Simulation summary

r2SCAN predicts that a cubic perovskite lanthanum titanium trioxide(2 1 0) slab (top layer O (out of TiO2), then LaO) has a work function Φ of 2.50 eV.
r2SCAN predicts that the (10-10) surface of Ir6Sn5B2 (P-62m) (ending in Sn over Sn and 2 Ir) has a work function Φ of 4.65 eV.
r2SCAN gives a CaMgPt2Si2(10-11) slab (P-3m1, no. 164) (top layer Mg, then Pt) a work function Φ of 3.56 eV.
r2SCAN gives a C40 tantalum disilicide(10-10) slab (top layer a half-occupied layer of Si, then Si) a work function Φ of 4.58 eV. Experimentally, TaSi2 (P6222) has a work function of 4.71 eV (298 K).
r2SCAN predicts that a Rh2MnAl(1 0 0) slab (Fm-3m, no. 225) (top layer 2 Rh, then MnAl) has a work function Φ of 4.14 eV.
r2SCAN gives the (10-11) facet of chromium aluminum carbide (Cr2AlC) (R3m, no. 160) (top layer Cr, then C) a work function Φ of 3.76 eV.
r2SCAN predicts that an Y6Mg5Bi(0 1 1) slab (Immm, no. 71) (top layer Bi, then Y) has a work function Φ of 3.21 eV.
r2SCAN predicts that a Cu7Ag(1 1 0) slab (Fm-3m, no. 225) (top layer Cu3Ag, then 4 Cu) has a work function Φ of 4.37 eV.
r2SCAN predicts that a tetragonal Nb4N3(0 0 1) slab (top layer Nb, then 2 N) has a work function Φ of 2.90 eV.
r2SCAN predicts that a CuZnCr4Se8(1 1 0) slab (F-43m, no. 216) (top layer 2 Se, then 2 Cr) has a work function Φ of 5.68 eV.
r2SCAN gives an ordered W0.25Mo0.75(11-20) slab (R-3m, no. 166) (top layer WMo, then 2 Mo) a work function Φ of 4.73 eV.
r2SCAN predicts that a Ca2RhAl3(10-11) slab (P63/mmc, no. 194) (top layer a half-occupied layer of Al, then Ca) has a work function Φ of 2.68 eV.
r2SCAN predicts that a η-Mo4Co2C(1 1 1) slab (top layer 3 Co, then 3 Mo) has a work function Φ of 4.46 eV.
r2SCAN gives a Fe9Co7(1 1 1) slab (Pm-3m, no. 221) (top layer FeCo3, then 4 Fe) a work function Φ of 3.88 eV.
r2SCAN predicts that the (10-10) surface of Ti3CrC2As2 (P3m1) (ending in As (out of TiCrAs) over 2 Ti (out of Ti2As) and 2 C) has a work function Φ of 4.59 eV.
r2SCAN predicts that a Ca2Pt4P3(1 0 1) slab (I-4m2, no. 119) (top layer a half-occupied layer of Ca, then Pt) has a work function Φ of 3.57 eV.